Calculated properties

Calculations on gaseous WO(OH) (name: hydroxooxotungsten) with ωB97M-V//ωB97X-D3(BJ) yield a proportion of W 6s character in the vertically ionised molecular orbital of 43 %, a proportion of W 5d character in the vertically ionised molecular orbital of 39 %, a proportion of O 2p character in the vertically ionised molecular orbital of 13 %, a proportion of the orbital losing an electron on vertical ionization that is not described by the free atoms' occupied shells of 5 % and a r$_{rms}$ (ionized orbital, vertical ionization) of 1.5 Å.